Simulation summary

We ran DFT-HSE06 on Ga_Sn in Zr6IrSn2 (P-62m) (1-in-6 replacement) and found that its near-Fermi-level density of states (DOS, window half-width ≈ 0.4 eV) is 0.719 states/eV per atom.

We ran r²SCAN+D3(BJ) on P substituting for S (site 1 of 4) in TaSn3S8 (P2/m) (1 in 16) and found that its near-Fermi-level density of states (DOS, window half-width ≈ 0.4 eV) is 0.309 states/eV per atom.

When a neutral Sn-on-Se antisite (next to 3 In and 1 Mg) in MgSnIn4Se8 (R3m) (28-atom cell) is calculated with optPBE-vdW, the near-Fermi-level density of states (DOS, window half-width ≈ 0.4 eV) is 0.286 states/eV per atom.

We ran rVV10 on neutral V_N in U2N2Te (P-3m1) (30-atom simulation cell) and found that its near-Fermi-level density of states (DOS, window half-width ≈ 0.4 eV) is 1.683 states/eV per atom, its near-E_F spin polarization is 81.82 %, its total spin magnetic moment of the cell is 25.32 Bohr magnetons and its maximum local spin moment is 1.749 Bohr magnetons.

When YPdSn (P31m) is calculated with BLYP, the near-Fermi-level density of states (DOS, window half-width ≈ 0.4 eV) is 0.417 states/eV per atom.

When neutral V_Pd (13-fold site) in MgPd5Zn2 (I4/mmm) (32-atom simulation cell) is calculated with DFT-HSE06, the near-Fermi-level density of states (DOS, window half-width ≈ 0.4 eV) is 0.178 states/eV per atom.

When Li_Au in Pt6AuGa (P4/mmm) (1-in-4 replacement) is calculated with DFT-r2SCAN, the near-Fermi-level density of states (DOS, window half-width ≈ 0.4 eV) is 0.794 states/eV per atom.

When Zn substituting for Ga in Ni2GaO4 (I41/amd) (1 in 4) is calculated with DFT-PBEsol, the near-Fermi-level density of states (DOS, window half-width ≈ 0.4 eV) is 0.473 states/eV per atom, the near-E_F spin polarization is 89.72 %, the total spin magnetic moment of the cell is 11 Bohr magnetons and the maximum local spin moment is 1.094 Bohr magnetons.

We ran DFT-PBEsol on neutral V_Ag in Y3Ag2Al (P-3m1) (36-atom simulation cell) and found that its near-Fermi-level density of states (DOS, window half-width ≈ 0.4 eV) is 0.833 states/eV per atom.

When As_Si (site 2 of 5) in Ge6Si5C (Pm) (1-in-10 replacement) is calculated with DFT-PBEsol, the near-Fermi-level density of states (DOS, window half-width ≈ 0.4 eV) is 0.145 states/eV per atom.

When Cd_Ti (site 2 of 2) in titanium trialuminide (I4/mmm) (Cd doping level: 25%) is calculated with r²SCAN+D3(BJ), the near-Fermi-level density of states (DOS, window half-width ≈ 0.4 eV) is 0.438 states/eV per atom.

We ran MVS on Fe_Cr in beta-chromium heminitride (Fe doping level: 5.56%) and found that its near-Fermi-level density of states (DOS, window half-width ≈ 0.4 eV) is 0.986 states/eV per atom, its near-E_F spin polarization is 1.15 %, its total spin magnetic moment of the cell is 6.206 Bohr magnetons and its maximum local spin moment is 2.678 Bohr magnetons.

When neutral Rh_Zr in Zr4RhGa (I422) (24-atom simulation cell) is calculated with BLYP, the near-Fermi-level density of states (DOS, window half-width ≈ 0.4 eV) is 1.071 states/eV per atom.

When Fe_Ti in ordered Zr0.5Ti0.5Te2 (P2/m) (1-in-4 replacement) is calculated with DFT-r2SCAN, the near-Fermi-level density of states (DOS, window half-width ≈ 0.4 eV) is 0.389 states/eV per atom, the near-E_F spin polarization is 4.43 %, the total spin magnetic moment of the cell is 4.614 Bohr magnetons and the maximum local spin moment is 3.567 Bohr magnetons.

When Fe substituting for Co in NbIr2Co (P4/mmm) (1 in 8) is calculated with DFT-HSE06, the near-Fermi-level density of states (DOS, window half-width ≈ 0.4 eV) is 0.288 states/eV per atom.

We ran BEEF-vdW on Sn substituting for Al (next to 6 Al, 1 Cu, 1 Pt and 4 W) in W4PtCuAl10 (Fmmm) (1 in 20) and found that its near-Fermi-level density of states (DOS, window half-width ≈ 0.4 eV) is 0.324 states/eV per atom.

When Sn_Ge in LaPd4Ge2 (P4_2/mnm) (1-in-8 replacement) is calculated with DFT-PBEsol, the near-Fermi-level density of states (DOS, window half-width ≈ 0.4 eV) is 0.545 states/eV per atom.

When neutral V_Mo in NbMoPt2Al4 (Pmm2) (32-atom simulation cell) is calculated with r²SCAN+SOC, the near-Fermi-level density of states (DOS, window half-width ≈ 0.4 eV) is 0.522 states/eV per atom.

We ran DFT-PBEsol on Zn_Ni in RuCoNi2Si8 (Fmmm) (1-in-4 replacement) and found that its near-Fermi-level density of states (DOS, window half-width ≈ 0.4 eV) is 0.250 states/eV per atom.

We ran SOGGA on Ca4YSe5 (I4/mmm) and found that its near-Fermi-level density of states (DOS, window half-width ≈ 0.4 eV) is 0.182 states/eV per atom.

When Mo_W in TaV2W2Si10 (I4/mmm) (Mo doping level: 12.5%) is calculated with DFT-r2SCAN, the near-Fermi-level density of states (DOS, window half-width ≈ 0.4 eV) is 0.267 states/eV per atom.

When Mn_Ti in TiRu3RhAl3 (P4mm) (1-in-4 replacement) is calculated with DFT-PBEsol, the near-Fermi-level density of states (DOS, window half-width ≈ 0.4 eV) is 0.600 states/eV per atom, the near-E_F spin polarization is 10.74 %, the total spin magnetic moment of the cell is 2.888 Bohr magnetons and the maximum local spin moment is 2.899 Bohr magnetons.

We ran DFT-r2SCAN on Fe2Pt (I41/amd) and found that its near-Fermi-level density of states (DOS, window half-width ≈ 0.4 eV) is 0.714 states/eV per atom, its near-E_F spin polarization is -65.22 % and its maximum local spin moment is 3.140 Bohr magnetons.

We ran BEEF-vdW on NbW3Se4Te4 (P3m1) (remark: doubtful) and found that its near-Fermi-level density of states (DOS, window half-width ≈ 0.4 eV) is 0.272 states/eV per atom.

When NbMoSe4 (Pmma) is calculated with HSE06+D3(BJ), the near-Fermi-level density of states (DOS, window half-width ≈ 0.4 eV) is 0.352 states/eV per atom.

When neutral V_Al (site 1 of 8) in TiW2MoAl12 (Pmm2) (32-atom simulation cell) is calculated with r²SCAN+SOC, the near-Fermi-level density of states (DOS, window half-width ≈ 0.4 eV) is 0.190 states/eV per atom.

We ran DFT-HSE06 on Zr3Ti5PN7 (C2) (widely separated impurity pair) and found that its near-Fermi-level density of states (DOS, window half-width ≈ 0.4 eV) is 0.332 states/eV per atom.

We ran AM05 on neutral V_Al in ordered CaGa0.5Al0.5 (Cmcm) (32-atom simulation cell) and found that its near-Fermi-level density of states (DOS, window half-width ≈ 0.4 eV) is 0.616 states/eV per atom.

When TiWP2 (P-3m1) is calculated with DFT-HSE06, the near-Fermi-level density of states (DOS, window half-width ≈ 0.4 eV) is 0.343 states/eV per atom.

When Cu substituting for Pt (next to 3 Al and 5 Ru) in Ru3Pt4NiAl4 (Cm) (1 in 12) is calculated with DFT-r2SCAN, the near-Fermi-level density of states (DOS, window half-width ≈ 0.4 eV) is 0.664 states/eV per atom.

When Cl_O (site 1 of 2) in lanthanum cobaltate (Pnma) (Cl doping level: 4.17%) is calculated with DFT-PBEsol, the near-Fermi-level density of states (DOS, window half-width ≈ 0.4 eV) is 0.631 states/eV per atom, the near-E_F spin polarization is -53.36 %, the total spin magnetic moment of the cell is 10.16 Bohr magnetons and the maximum local spin moment is 1.271 Bohr magnetons.

When VMoMnFeAl (R3m) is calculated with DFT-r2SCAN, the near-Fermi-level density of states (DOS, window half-width ≈ 0.4 eV) is 0.553 states/eV per atom.